trigonal CSi9Sn2 (P3, #143) by GFN1-xTB (tight binding) -> bulk modulus B 99 GPa
cubic Al2Cu5Ni (Pn-3m, #224) by EAM (force field) -> bulk modulus B 115 GPa
Ca4Ti2SiGeO12 (I4/mmm) by rigid-ion Morse (force field) -> bulk modulus B 197 GPa
hexagonal BrCl2Na3 (P-6m2, #187) by MACE-MPA-0 (machine-learned potential) -> bulk modulus B 20 GPa
orthorhombic CuSn4 (Ccce, #68) by PBE -> bulk modulus B 51 GPa
monoclinic Al5As2GaPSb3 (Pm, #6) by PET-OMat-S (machine-learned potential) -> bulk modulus B 57 GPa
cubic InN (F-43m, #216) by GFN1-xTB (tight binding) -> bulk modulus B 78 GPa; vs lab value: InN (wurtzite, P63mc): bulk modulus 125 GPa (X-ray diffraction)
ZrSnS4 (P2/m) by PBE+D3(BJ) -> bulk modulus B 35 GPa
trigonal AlGa5N5P (P3m1, #156) by MACE-MPA-0 (machine-learned potential) -> bulk modulus B 130 GPa
cubic Ge3N4 (I-43d, #220) by PET-OMat-S+D3(BJ) (machine-learned potential) -> bulk modulus B 187 GPa; vs lab value: Ge3N4 (γ, spinel, Fd-3m): bulk modulus 295 GPa (equation of state)
cubic AlIn3N4 (P-43m, #215) by r2SCAN -> bulk modulus B 156 GPa
orthorhombic HfNZr (Pmn2_1, #31) by PBEsol -> bulk modulus B 192 GPa